Calculated properties

## polar orthorhombic (Pca21) ZrO2 with Ga on 3.12% of the cation sites and F on 1.56% of the anion sites, 0 GPa, one Zr31GaO63F quasirandom supercell, spatially uniform +P to −P switching, cross-plane oxygen motion through Pbcm
DFT (r2SCAN) results
remark: the same calculation in r2SCAN+rVV10 missed its lab check; real films switch at far lower fields
homogeneous-switching coercive field from the path's steepest slope, forward: 13.2 MV/cm
intrinsic Ec from the steepest slope of the path (backward): 13.2 MV/cm

## wz-Ga0.75Sc0.25N with a cation-site Lu concentration of 12.5%, stress-free, single Ga30Sc12Lu6N48 special quasirandom structure, collective polarization reversal through the hexagonal-BN-like intermediate
DFT-PBEsol results
remark: the same calculation in r2SCAN+rVV10 missed its lab check; real films switch at far lower fields
homogeneous-switching coercive field from the path's steepest slope, forward: 15.5 MV/cm
intrinsic Ec from the steepest slope of the path (backward): 15.4 MV/cm

## polar orthorhombic (Pca21) ZrO2 with Ca on 3.12% of the cation sites and compensating vacancies on 1.56% of the O sites, stress-free, one quasi-random Zr31CaO63 cell, uniform polarization reversal with the polar and spacer layers swapping roles
r2SCAN+rVV10 results
remark: this method missed its lab check; real films switch at far lower fields
homogeneous-switching coercive field from the path's steepest slope, forward: 8.1 MV/cm
intrinsic Ec from the steepest slope of the path (backward): 7.2 MV/cm

## ZnO (wurtzite, P6_3mc), film orientation (0001), biaxial strain +1%, switching path: uniform, via layered hexagonal
DFT (r2SCAN) results
remark: the same calculation in r2SCAN+rVV10 missed its lab check; real films switch at far lower fields
homogeneous-switching coercive field from the path's steepest slope, forward: 23.5 MV/cm
intrinsic Ec from the steepest slope of the path (backward): 23.5 MV/cm

## wz-AlN with a cation-site B concentration of 4.17%, (0001) film, -1% biaxial strain, Al46B2N48 SQS cell, homogeneous polarization switching via the h-BN-like structure
r2SCAN+rVV10 results
remark: this method missed its lab check; real films switch at far lower fields
homogeneous-switching coercive field from the path's steepest slope, forward: 42.0 MV/cm
intrinsic Ec from the steepest slope of the path (backward): 42.0 MV/cm

## nickel-doped Hf0.5Zr0.5O2 in the polar Pca2_1 phase, Ni on 9.38% of cation sites with compensating V_O on 4.69% of O sites, zero stress, single Zr15Hf14Ni3O61 SQS, homogeneous polarization switching via the tetragonal phase
DFT (r2SCAN) results
remark: the same calculation in r2SCAN+rVV10 missed its lab check; real films switch at far lower fields
homogeneous-switching coercive field from the path's steepest slope, forward: 8.5 MV/cm
intrinsic Ec from the steepest slope of the path (backward): 4.1 MV/cm

## wurtzite GaN with Lu on 16.7% of the cation sites, (0001) film at -2% biaxial strain, one quasi-random Ga40Lu8N48 cell, uniform polarization reversal through the layered hexagonal structure
r2SCAN+rVV10 results
remark: this method missed its lab check; real films switch at far lower fields
homogeneous-switching coercive field from the path's steepest slope, forward: 46.2 MV/cm
intrinsic Ec from the steepest slope of the path (backward): 45.3 MV/cm

## wurtzite ZnO with Mg on 33.3% of the cation sites, (0001) film at -2% biaxial strain, one quasi-random Zn32Mg16O48 cell, uniform polarization reversal through the layered hexagonal structure
DFT (LDA) results
remark: the same calculation in r2SCAN+rVV10 missed its lab check; real films switch at far lower fields
homogeneous-switching coercive field from the path's steepest slope, forward: 38.8 MV/cm
intrinsic Ec from the steepest slope of the path (backward): 38.2 MV/cm

## titanium-doped ZrO2 in the polar Pca2_1 phase, Ti on 6.25% of cation sites, (001) thin film, in-plane biaxial strain +2%, one Zr30Ti2O64 quasirandom supercell, homogeneous ferroelectric switching along the polar/spacer layer-exchange path
DFT (LDA) results
remark: the same calculation in r2SCAN+rVV10 missed its lab check; probably an upper bound; real films switch at far lower fields
homogeneous-switching coercive field from the path's steepest slope, forward: 33.8 MV/cm
intrinsic Ec from the steepest slope of the path (backward): 26.5 MV/cm

## polar orthorhombic (Pca21) ZrO2 with Ba on 3.12% of the cation sites and compensating vacancies on 1.56% of the O sites, (001) film at 0% biaxial strain, one quasi-random Zr31BaO63 cell, uniform polarization reversal with the polar and spacer layers swapping roles
DFT-PBEsol results
remark: the same calculation in r2SCAN+rVV10 missed its lab check; real films switch at far lower fields
homogeneous-switching coercive field from the path's steepest slope, forward: 9.4 MV/cm
intrinsic Ec from the steepest slope of the path (backward): 7.3 MV/cm

## calcium-doped HfO2 in the polar Pca2_1 phase, Ca on 3.12% of cation sites with compensating V_O on 1.56% of O sites, (001) film, -1% biaxial strain, Hf31CaO63 SQS cell, homogeneous polarization switching via the tetragonal phase
DFT-PBEsol results
remark: the same calculation in r2SCAN+rVV10 missed its lab check; real films switch at far lower fields
homogeneous-switching coercive field from the path's steepest slope, forward: 14.0 MV/cm
intrinsic Ec from the steepest slope of the path (backward): 12.2 MV/cm

## wz-Ga0.75Sc0.25N with a cation-site Al concentration of 16.7%, stress-free, single Ga28Sc12Al8N48 special quasirandom structure, collective polarization reversal through the hexagonal-BN-like intermediate
DFT (r2SCAN) results
remark: the same calculation in r2SCAN+rVV10 missed its lab check; real films switch at far lower fields
homogeneous-switching coercive field from the path's steepest slope, forward: 25.6 MV/cm
intrinsic Ec from the steepest slope of the path (backward): 25.3 MV/cm

## HfO2 in the polar orthorhombic Pca2_1 phase, film orientation (111), biaxial strain -3%, switching mode uniform, path via tetragonal
DFT (LDA) results
remark: the same calculation in r2SCAN+rVV10 missed its lab check; the tetragonal structure is distorted; real films switch at far lower fields
homogeneous-switching coercive field from the path's steepest slope, forward: 13.0 MV/cm
intrinsic Ec from the steepest slope of the path (backward): 12.9 MV/cm

## strontium-doped HfO2 in the polar Pca2_1 phase, Sr on 3.12% of cation sites with compensating V_O on 1.56% of O sites, (111) thin film, in-plane biaxial strain -1%, one Hf31SrO63 quasirandom supercell, homogeneous ferroelectric switching along the polar/spacer layer-exchange path
r2SCAN+rVV10 results
remark: this method missed its lab check; real films switch at far lower fields
homogeneous-switching coercive field from the path's steepest slope, forward: 15.4 MV/cm
intrinsic Ec from the steepest slope of the path (backward): 12.7 MV/cm

## polar orthorhombic (Pca21) HfO2 with Ce on 6.25% of the cation sites, (111) film at -2% biaxial strain, one quasi-random Hf30Ce2O64 cell, uniform polarization reversal with oxygen crossing the cation planes, through Pbcm
DFT (LDA) results
remark: the same calculation in r2SCAN+rVV10 missed its lab check; real films switch at far lower fields
homogeneous-switching coercive field from the path's steepest slope, forward: 19.9 MV/cm
intrinsic Ec from the steepest slope of the path (backward): 18.5 MV/cm

## Pca2_1 HfO2:(Y,Ce) with 6.25% Y and 3.12% Ce on the cation sublattice and 1.56% charge-compensating V_O on the O sublattice, zero stress, single Hf29Y2CeO63 SQS cell, homogeneous polarization switching with polar and spacer layers interchanged
DFT (r2SCAN) results
remark: the same calculation in r2SCAN+rVV10 missed its lab check; another path to the same state is lower; real films switch at far lower fields
homogeneous-switching coercive field from the path's steepest slope, forward: 13.0 MV/cm
intrinsic Ec from the steepest slope of the path (backward): 10.3 MV/cm

## wz-AlN with a cation-site B concentration of 8.33%, (0001) film, +2% biaxial strain, Al44B4N48 SQS cell, homogeneous polarization switching via the h-BN-like structure
DFT-PBEsol results
remark: the same calculation in r2SCAN+rVV10 missed its lab check; real films switch at far lower fields
homogeneous-switching coercive field from the path's steepest slope, forward: 26.4 MV/cm
intrinsic Ec from the steepest slope of the path (backward): 26.5 MV/cm

## polar orthorhombic (Pca21) Hf0.5Zr0.5O2 with Ti on 6.25% of the cation sites, (111) film at +1% biaxial strain, one quasi-random Hf15Zr15Ti2O64 cell, uniform polarization reversal with oxygen crossing the cation planes, through Pbcm
r2SCAN+rVV10 results
remark: this method missed its lab check; real films switch at far lower fields
homogeneous-switching coercive field from the path's steepest slope, forward: 14.4 MV/cm
intrinsic Ec from the steepest slope of the path (backward): 15.3 MV/cm

## iron-doped HfO2 in the polar Pca2_1 phase, Fe on 18.8% of cation sites with compensating V_O on 4.69% of O sites, zero stress, single Hf26Fe6O61 SQS cell, homogeneous polarization switching with polar and spacer layers interchanged
DFT (r2SCAN) results
remark: the same calculation in r2SCAN+rVV10 missed its lab check; an electronic state is unsure; real films switch at far lower fields
homogeneous-switching coercive field from the path's steepest slope, forward: 7.9 MV/cm
intrinsic Ec from the steepest slope of the path (backward): 5.7 MV/cm

## polar orthorhombic (Pca21) HfO2 with Sr on 6.25% of the cation sites and compensating vacancies on 3.12% of the O sites, stress-free, one quasi-random Hf30Sr2O62 cell, uniform polarization reversal with oxygen crossing the cation planes, through Pbcm
DFT (r2SCAN) results
remark: the same calculation in r2SCAN+rVV10 missed its lab check; real films switch at far lower fields
homogeneous-switching coercive field from the path's steepest slope, forward: 19.0 MV/cm
intrinsic Ec from the steepest slope of the path (backward): 19.0 MV/cm

## polar orthorhombic (Pca21) Hf0.5Zr0.5O2 with V on 6.25% of the cation sites and N on 3.12% of the anion sites, 0 GPa, one Hf15Zr15V2O62N2 quasirandom supercell, spatially uniform +P to −P switching, cross-plane oxygen motion through Pbcm
DFT-PBEsol results
remark: the same calculation in r2SCAN+rVV10 missed its lab check; real films switch at far lower fields
homogeneous-switching coercive field from the path's steepest slope, forward: 15.2 MV/cm
intrinsic Ec from the steepest slope of the path (backward): 15.3 MV/cm

## wz-ZnO with a cation-site Mg concentration of 66.7%, (0001) film, 0% biaxial strain, Mg32Zn16O48 SQS cell, homogeneous polarization switching via the h-BN-like structure
r2SCAN+rVV10 results
remark: this method missed its lab check; real films switch at far lower fields
homogeneous-switching coercive field from the path's steepest slope, forward: 19.3 MV/cm
intrinsic Ec from the steepest slope of the path (backward): 19.5 MV/cm

## 12.5% Ge-substituted polar orthorhombic ZrO2 (Pca21) with layer-by-layer dopant filling of adjacent cation planes normal to a, uniform switching with interconversion of polar and spacer layers, Zr28Ge4O64 supercell, no external stress
DFT-PBEsol results
remark: the same calculation in r2SCAN+rVV10 missed its lab check; real films switch at far lower fields
homogeneous-switching coercive field from the path's steepest slope, forward: 6.7 MV/cm
intrinsic Ec from the steepest slope of the path (backward): 7.7 MV/cm

## lanthanum-doped ZrO2 in the polar Pca2_1 phase, La on 6.25% of cation sites with compensating V_O on 1.56% of O sites, 0 GPa, one Zr30La2O63 quasirandom supercell, spatially uniform +P to −P switching, cross-plane oxygen motion through Pbcm
DFT (r2SCAN) results
remark: the same calculation in r2SCAN+rVV10 missed its lab check; real films switch at far lower fields
homogeneous-switching coercive field from the path's steepest slope, forward: 14.8 MV/cm
intrinsic Ec from the steepest slope of the path (backward): 14.4 MV/cm